At the r2SCAN ΔSCF on r2SCAN+rVV10 geometries level, a surface Ta atom (bonded to 10 Ta, and to Cl of the adsorbate; level with the adsorbate-free surface's top heavy atom) beside reacted ClF3 (split into Cl (on Ta) and 3 × F (on Ta)) on Ta(110) (clean surface) (adsorbed at a surface density of 0.81 × 10¹⁴ per cm²) (remark: its lab check passed, but had no case like this; other products may be lower) shows a core-level Ta 4f7/2 binding energy (from the Fermi level, calibrated to one measured line) of 22.10 eV, a core-level Ta 4f7/2 binding-energy shift (relative to the substrate's own line) of 0.53 eV, an initial-state part of the Ta 4f7/2 shift (relative to the substrate's own line) of 0.62 eV and a final-state (screening) part of the Ta 4f7/2 shift (relative to the substrate's own line) of -0.09 eV.
According to DD-r2SCAN, Ge-site P adjacent to Ge-site Al in quartz-type GeO2 (ground-state configuration in each charge state) (remark: not checked against measurements) has a relaxation volume (charge 0) of -5.0 Å³, a slope of the formation energy with tensile biaxial strain in the (001) plane (charge 0) of 8 meV/%, a slope of the formation energy with tensile strain under uniaxial stress along [100] (charge 0, minimum over orientations) of -14 meV/% and a slope of the formation energy with tensile strain under uniaxial stress along [100] (charge 0, maximum over orientations) of 19 meV/%.
At the rev-vdW-DF2 level, adsorbed atomic Cl on Al-terminated Al3Ta(110) precovered with 8.6 × 10¹⁴ C atoms/cm² (A = 1.4 nm²) (remark: this method missed its lab check on clean surfaces; the surface itself rearranges; the layer rearranges into a lower form than its reference; the layer has a lower arrangement that the search missed; may include a further rebuilding of the surface) shows an adsorption energy (negative if bound) of -4.81 eV.
According to RPBE, an In adatom on bare ZrN(100) (remark: the same calculation in r2SCAN+rVV10 missed its lab check on metal adatoms; the program warned about an electronic state) has an adsorption energy from the free atom (negative if bound) of -1.608 eV.
At the ωB97M-V//r2SCAN+rVV10 level, the reaction O-H* + InCl3 → O-InCl2* + HCl (first ligand exchange) on hydroxyl-terminated β-Ga2O3(010), 5.8 terminal OH and 5.8 bridging OH per nm² (surface supercell of 1.37 nm²) (remark: not checked against measurements; a more strongly bound state lies off this path) shows an adsorption energy before reaction (negative if bound) of -2.25 eV.
According to ωB97X-D3(BJ), the gas-phase ligand exchange MoO2I2 + Al(C2H5)3 → MoO2(C2H5)I + Al(C2H5)2I has a reaction entropy at 298 K and 1 bar of 11.6 J/(mol K) and a zero-point contribution to the reaction enthalpy of 1.9 kJ/mol.
According to RPBE//rev-vdW-DF2, the reaction Sc(Me-amd)Cp2* → Sc(cyclo[CCHCHCHCH])(Me-amd)(Cp)* + H* on Al/Sc-terminated Al3Sc(111) precovered with 2.5 CH3CH(CH2)CH3 per nm² (2.03 nm² cell, Me-amd: N,N'-dimethylacetamidinate) (remark: the reactant is unbound in this method, so this means little) has an activation barrier from the adsorbed reactant of 2.00 eV.
According to r²SCAN, cleavage fracture on (311) planes in Rh in Fm-3m (fracture between adjacent planes of atoms initially 1.15 Å apart) (remark: not checked against measurements; r2SCAN probably overstates the clean faces' magnetism) has a relaxed work of separation (both faces together, in the 1×1 cell) of 5.36 J/m², a rigid work of separation (both faces together, unrelaxed) of 5.57 J/m², a peak traction (in rigid separation) of 33.2 GPa, an opening at the peak traction of 0.54 Å and a rigid work of separation per broken bond of 0.59 eV.
At the HSE06 on r2SCAN geometries level, an O atom (bonded to 1 In, 1 Ga and 1 Zn; 3.28 Å from the defect) at an O vacancy holding one H (charge -1; as H on metal; the missing O was bonded to 1 In, 1 Ga and 1 Zn; nearest metals Ga at 1.5 Å, In at 1.8 Å, Zn at 2.3 Å, In at 3.4 Å and Ga at 3.6 Å) in a-In–Ga–Zn–O with cation ratio In:Ga:Zn = 1:4:1 (remark: such values missed their lab check; a learned potential made the glass; metals trap two of the electrons, and in HSE06 such forms are almost never as stable as charge +1) shows a quadrupole coupling C_Q of ¹⁷O of 4.81 MHz.
According to PBEsol ΔSCF on HSE06 geometries, a Si atom (bonded to 1 O at 1.64 Å and 3 Si at 2.35 to 2.37 Å; bonded to the added O; 1.1 Å into the Si0.75Ge0.25 from the interface) at an N dangling bond (backed by two Si) with O in place of the N (charge 0; 0.1 Å into the amorphous SiO2 from the interface) in a stack of nitrided SiO2 on Si0.75Ge0.25(110) strained to Si (remark: atoms' shifts narrowly missed their lab check; one small model of the interface; the frozen core made Si's shifts 12% too large in test molecules) has a core-level Si 2p binding-energy shift (relative to the same atom without the defect) of 0.42 eV, an initial-state part of the Si 2p shift (relative to the same atom without the defect) of 0.39 eV and a final-state (screening) part of the Si 2p shift (relative to the same atom without the defect) of 0.03 eV.
At the r2SCAN-D4//rev-vdW-DF2 level, solid Mn2(C7H12N3)2(C5H5)2 (C7H12N3 has SMILES C1CN=C2[N-]CCCN2C1) (molecular crystal, space group P-1, 1 formula unit per primitive cell) (remark: the same calculation in rev-vdW-DF2 missed its lab check on differences between like compounds; melting and decomposition are ignored; this method overstates metal-organics' vapor pressures, on average over tenfold; the crystal's bond lengths may be wrong, to judge by measurements; a very soft mode may overstate the entropy and pressure) shows a log10 of the vapor pressure in Pa (25 °C) of -9.3, a log10 of the vapor pressure in Pa (200 °C) of 1.2, a log10 of the vapor pressure in Pa (250 °C) of 2.9, a log10 of the vapor pressure in Pa (300 °C) of 4.3 and a sublimation temperature at a vapor pressure of 1 Torr of 500 K.
At the PBEsol on r2SCAN geometries level, the recoil ejection of SiF from the surface of reconstructed variant of F-bearing amorphous SiO2 (SiF launched as a whole along the outward normal, its Si having 3 bonds to surface O and lying 1.22 Å below the outermost atom, 1.45 nm² surface cell, T = 0 K) (remark: not checked against measurements; a learned potential made the glass) shows a frozen-atom removal energy (to take neutral SiF far away with every atom frozen) of 16.34 eV.